First-principles data

We ran r2SCAN on Mo3N2 [R-3c, #167] and found that its N(EF) is 0.61 per eV per atom.